First-principles data

RPBE + transition-state theory with a kT/h prefactor predicts that a Si dangling bond (backed by three Si, a centre of the Pb family) near the interface of HfO₂/SiO₂/Si(110) (0.6 Å into the Si from interface 4, the lower (110) face of Si against SiO2, total charge 0, reaction: Si• + H2 → Si-H + H) (remark: one path at one site in one model; the released atom ends up bonded, not free; the same calculation in HSE06 missed its lab check) has a log10 of the zero-point-corrected forward rate per second (at 125 °C) of 3.7, a log10 of the zero-point-corrected forward rate per second (at 400 °C) of 7.7, a log10 of the zero-point-corrected reverse rate per second (at 125 °C) of 8.1 and a log10 of the zero-point-corrected reverse rate per second (at 400 °C) of 10.3.
LC-ωPBE + transition-state theory with a kT/h prefactor predicts that a C3≡Si• dangling bond near the SiO₂/4H-SiC polar-face interfaces, model 3 (0.6 Å into the 4H-SiC from interface 1, the Si face, (0001), of 4H-SiC against SiO2, total charge 0, reaction: Si• + HF → Si-F + H) (remark: one path at one site in one model; the released atom ends up bonded, not free; not checked against measurements) has a log10 of the zero-point-corrected forward rate per second (at 125 °C) of 0.9, a log10 of the zero-point-corrected forward rate per second (at 400 °C) of 6.0, a log10 of the zero-point-corrected reverse rate per second (at 125 °C) of -37.4 and a log10 of the zero-point-corrected reverse rate per second (at 400 °C) of -16.6.
HISS + transition-state theory with a kT/h prefactor predicts that vacant O site near the boundary between Al₂O₃ and In₀.₅Ga₀.₅As(110) (2.3 Å into the amorphous Al2O3 from interface 1, the upper (110) face of In0.5Ga0.5As against Al2O3, total charge +1, reaction: H in the O vacancy → the vacancy + H on a nearby anion) (remark: one path at one site in one model; not checked against measurements) has a log10 of the zero-point-corrected forward rate per second (at 125 °C) of -15.7, a log10 of the zero-point-corrected forward rate per second (at 400 °C) of -3.8, a log10 of the zero-point-corrected reverse rate per second (at 125 °C) of -0.2 and a log10 of the zero-point-corrected reverse rate per second (at 400 °C) of 5.4.
r²SCAN+rVV10 + transition-state theory with a kT/h prefactor predicts that an O vacancy near the interface of SiO2 on Si(001) (0.0 Å into the Si from interface 1, total charge 0, reaction: among the atoms of Si-Si + HCl, a step that breaks Si-Si and Cl-H and forms Si-H, Si-H and Si-Cl) (remark: one path at one site in one model; a more direct path may be much lower; not checked against measurements) has a log10 of the zero-point-corrected forward rate per second (at 125 °C) of -0.2, a log10 of the zero-point-corrected forward rate per second (at 400 °C) of 5.4, a log10 of the zero-point-corrected reverse rate per second (at 125 °C) of 7.0 and a log10 of the zero-point-corrected reverse rate per second (at 400 °C) of 9.6.
RPBE + transition-state theory with a kT/h prefactor predicts that a non-defective Al-O bond near the SiO₂-on-Al₀.₂₅Ga₀.₇₅N interface (polar faces) (0.1 Å into the amorphous SiO2 from interface 1, the metal face, (0001), of Al0.25Ga0.75N against SiO2, total charge 0, reaction: Al-O + H2O → Al-OH + H-O) (remark: one path at one site in one model; may include a change elsewhere in the stack; not checked against measurements) has a log10 of the zero-point-corrected forward rate per second (at 125 °C) of -15.6, a log10 of the zero-point-corrected forward rate per second (at 400 °C) of -3.7, a log10 of the zero-point-corrected reverse rate per second (at 125 °C) of 11.0 and a log10 of the zero-point-corrected reverse rate per second (at 400 °C) of 12.0.
r²SCAN + transition-state theory with a kT/h prefactor gives a Ge2O≡Si• center near the interface of HfO₂/SiO₂ with Si₀.₇₅Ge₀.₂₅(001) coherently strained to Si (0.4 Å into the Si0.75Ge0.25 from interface 4, the lower (001) face of Si0.75Ge0.25 against SiO2, total charge 0, reaction: Si-H + H2S → Si-SH + H2) (remark: one path at one site in one model; not checked against measurements) a log10 of the zero-point-corrected forward rate per second (at 125 °C) of -5.0 and a log10 of the zero-point-corrected forward rate per second (at 400 °C) of 2.5.
RPBE + transition-state theory with a kT/h prefactor predicts that an O vacancy near the interface of SiO2 on Si0.5Ge0.5(001) strained to Si (5.7 Å into the amorphous SiO2 from interface 1, total charge 0, reaction: Si-Si + H2 → Si-H + H-Si) (remark: one path at one site in one model; the reactants have a lower arrangement; not checked against measurements) has a log10 of the zero-point-corrected forward rate per second (at 125 °C) of -9.2 and a log10 of the zero-point-corrected forward rate per second (at 400 °C) of 0.1.
r²SCAN + transition-state theory with a kT/h prefactor predicts that an O vacancy near the interface of SiO₂ on the polar faces of GaN (1.1 Å into the amorphous SiO2 from interface 2, the N face, (000-1), of GaN against SiO2, total charge 0, reaction: Si-Si + a free H atom → Si• + H-Si, or a bridge of H) (remark: one path at one site in one model; not checked against measurements) has a log10 of the zero-point-corrected forward rate per second (at 125 °C) of 5.3, a log10 of the zero-point-corrected forward rate per second (at 400 °C) of 8.6, a log10 of the zero-point-corrected reverse rate per second (at 125 °C) of -6.8 and a log10 of the zero-point-corrected reverse rate per second (at 400 °C) of 1.5.